When the reaction H* + H* → H2(g) (recombinative desorption) with one atom from each of two neighbouring top atoms that aren't dimerised (SiH-H and SiH-H) on hydrogen-passivated silicon (001) 2×1 surface at −3.0% strain parallel to the surface (cell cross-section 2.22 nm² parallel to the surface) is calculated with transition-state theory on r²SCAN+rVV10 (remark: this method missed its lab check on barriers; a lower path may exist), the log10 k (k in s⁻¹) at 400 °C is -6.0, the log10 k (k in s⁻¹) at 600 °C is -1.5, the log10 k (k in s⁻¹) at 800 °C is 1.3 and the log10 k (k in s⁻¹) at 1000 °C is 3.3.